First-principles data

Formula & Symmetry & Case & Theory & Remark & Result \\
\hline
In$_3$AlP$_2$As$_2$ & R3m, no. 160 & - & optB88-vdW & doubtful: it includes the strain energy of another functional's geometry & formation energy from the elements -0.3 eV per atom \\
Ga3NPSb & P3m1 & - & HSE06 & - & frequency of the lowest Γ-point optical mode (negative values denote imaginary frequencies) 49.71 1/cm \\
CaSn$_2$Sb & P4/mmm, no. 123 & (001) in-plane biaxial strain of -4.5% & r2SCAN & - & calculated band gap 0.0 eV \\
ZrTiGeSi$_3$ & C2, no. 5 & - & PBEsol & - & DOS near E$_F$ (about ±0.2 eV) 0.348 states/eV per atom; G$_{VRH}$ 100.8 GPa; VRH Young's modulus 243.5 GPa; polarization-averaged intraband plasma energy 5.190 eV; directionally averaged resistivity–mean free path product 12.76 10⁻¹⁶ Ω m²; ν$_H$ 0.208 \\
EuLiSF & P4/nmm, no. 129 & - & PBEsol & - & B$_0$ 57 GPa \\
ZrZn$_2$Ga & P4/mmm, no. 123 & - & BEEF-vdW & - & DOS near E$_F$ (about ±0.2 eV) 0.320 states/eV per atom; average Fermi velocity 6.234 10⁵ m/s \\
Ba$_3$PtAu$_2$Sb$_3$ & R32, no. 155 & - & PET-OMat-S (machine-learned potential) & - & C$_{44}$ 17.71 GPa; ν$_H$ 0.312; isotropic aggregate V$_P$ 3.134 km s⁻¹; transverse elastic wave velocity in the polycrystal 1.637 km s⁻¹; θ$_D$ from elastic constants 172.6 K \\
ordered AlP$_{0.75}$As$_{0.25}$ & P$\bar{4}$m2, no. 115 & [100] axis strained uniaxially by +0.8% & revTPSS & - & calculated band gap 1.4 eV \\
Y$_2$CuAgC & P4/mmm, no. 123 & - & MS-PBEl & - & cell volume per atom 19 Å^3/atom \\
ordered Sn$_{0.1}$Ge$_{0.3}$Si$_{0.6}$ & R3m, no. 160 & - & HSE06 & - & cell volume per atom 22 Å^3/atom \\
MoCd4 & Im-3m & - & r2SCAN & - & DOS near E$_F$ (about ±0.2 eV) 0.682 states/eV per atom; spin polarization around the Fermi energy -28.02 %; largest atomic spin magnetic moment 2.665 μB \\
Y$_2$Se$_3$ & R$\bar{3}$c, no. 167 & in the La$_2$Se$_3$ lattice & PBEsol & - & frequency of the lowest Γ-point optical mode (negative values denote imaginary frequencies) 71.19 1/cm; average ε$_∞$ 6.943; zero-frequency electronic refractive index (directional average) 2.635; birefringence Δn (n$_e$ − n$_o$) -0.007 \\
YScAg$_4$ & C2/m, no. 12 & - & SevenNet-0 (machine-learned potential) & - & G$_{VRH}$ 21.48 GPa; VRH Young's modulus 58.69 GPa; ν$_H$ 0.366; isotropic aggregate V$_P$ 3.656 km s⁻¹; transverse elastic wave velocity in the polycrystal 1.680 km s⁻¹; θ$_D$ from elastic constants 205.7 K \\
ordered Zn$_{0.5}$Cd$_{0.5}$Te & Pmc2$_1$, no. 26 & - & LDA+U & - & cell volume per atom 30 Å^3/atom \\
MgCo5 & P-62m & - & AM05 & - & formation energy from the elements 0.2 eV per atom \\
Na$_2$CdSe$_2$ & P3m1, no. 156 & in the Na$_2$CdS$_2$ lattice & r2SCAN & - & calculated minimum direct band gap 1.309 eV \\
K2Mg2SbBi & P4mm & - & optPBE-vdW & - & formation energy from the elements -0.6 eV per atom \\
PdCu$_5$ & P$\bar{6}$2m, no. 189 & in the PdZn$_5$ lattice & r2SCAN+D3(BJ)-ATM & - & DOS near E$_F$ (about ±0.2 eV) 0.355 states/eV per atom \\
HfTa$_2$Nb$_3$C$_6$ & P4/mmm, no. 123 & - & r2SCAN+D3(BJ)-ATM & - & DOS near E$_F$ (about ±0.4 eV) 0.322 states/eV per atom \\
ReB$_3$ & R$\bar{3}$m, no. 166 & - & HISS+SOC & - & DOS near E$_F$ (about ±0.2 eV) 0.216 states/eV per atom \\
Y$_2$CO & R$\bar{3}$m, no. 166 & - & BLYP & doubtful: the average over energy may be far from the value at the Fermi level itself, and can even change the other way & DOS near E$_F$ (about ±0.4 eV) 0.230 states/eV per atom \\
Ba2BeN2 & I4/mmm & - & PBEsol+D3(BJ) & doubtful & static k value 38 \\
CsRbLiGaH6 & P3m1 & - & PBEsol & - & cell volume per atom 15 Å^3/atom \\
Ba$_2$Br$_5$ & Ibam, no. 72 & (001) in-plane biaxial strain of -2.25% & rev-vdW-DF2 & - & DOS near E$_F$ (about ±0.4 eV) 0.314 states/eV per atom; E(ε) − E(0) 6.255 meV per atom; ⟨σ$_∥$⟩ (tension positive) -1.389 GPa \\